Computed values

Ti5TaN6 [C2/m, no. 12], neutral missing Ti atom (VTi) (site 2 of 3), 36-atom host supercell by DFT-r2SCAN → density of states within about 0.4 eV of the Fermi level 0.381 states/eV per atom
SrCa2Ag9 [C2/m, no. 12], neutral Ca-on-Ag antisite (CaAg) (site 1 of 3), 36-atom host supercell by optB88-vdW → density of states within about 0.4 eV of the Fermi level 0.450 states/eV per atom